DFT results

With SCAN+rVV10, we obtain for Li4Tl2Al2Se3S5 [P1, no. 1] (remark: doubtful: it includes the strain energy of another functional's geometry) an enthalpy of formation of -1.09 eV/atom.
With PBEsol+DMFT, we obtain for the (010) surface of ZrCoSi [Pnma] (7.6 Å film) a largest persistent d-electron local moment in the paramagnet of 0.288 μB, a maximum equal-time d-shell moment of 1.450 μB and a quasiparticle mass renormalization of 1.248.
With r2SCAN+SOC, we obtain for CaRuIrSi2 [I-4m2] a density of states within about 0.2 eV of the Fermi energy of 0.470 states/eV per atom.
With r2SCAN, we obtain for Cs6P2Se5S [Cm] an enthalpy of formation of -1.07 eV/atom.
With r2SCAN+D3(BJ), we obtain for Ba3MoO6 [C2/m, no. 12] an enthalpy of formation of -2.83 eV/atom.
Calculations on neutral lithium at an interstitial site (Li_i) in Y6UO12 [R-3, no. 148] (38-atom cell, μ_i = μ_i(pure element)) with GAM (remark: doubtful: it includes the strain energy of another functional's geometry) yield an E_form of -1.05 eV.
Calculations on the (110) face of Ag6ZnSn2 [Immm, no. 71] (thickness t = 11.4 Å) with TM yield a work function Φ of 4.44 eV.
Calculations on a neutral silicon-site vacancy (V_Si) (site 1 of 2) in NpSi3 [P4/mmm, no. 123] (32-atom simulation cell, Si-rich chemical potentials) with LDA (remark: doubtful: it includes the strain energy of another functional's geometry) yield an E_form of 2.08 eV.
With HSE06, we obtain for the (110) face of ZrAu2Al [Fm-3m, no. 225] (thickness t = 7.0 Å) (remark: doubtful: it includes the strain energy of another functional's geometry) an E_surf of 1.44 J m-2.
With HSE06, we obtain for Fe substituting for Co (site 6 of 6) in Ru3IrCo3 [P3m1] (16.7% Fe) a density of states within about 0.4 eV of the Fermi energy of 0.524 states/eV per atom, a degree of spin polarisation around E_F of 0.98 %, a net spin magnetisation per cell of 14.88 μB and a largest local spin magnetic moment μ_spin of 3.370 μB.
With PBEsol, we obtain for a neutral nitrogen-site vacancy (V_N) (next to 4 In) in In4GaN5 [Imm2, no. 44] (30-atom cell, μ_i = μ_i(pure element)) an E_form of 1.42 eV.
With r2SCAN, we obtain for the (11-20) face of ZrNbW2N4 [P-6m2, no. 187] (thickness t = 5.9 Å) a calculated energy gap of 0.00 eV.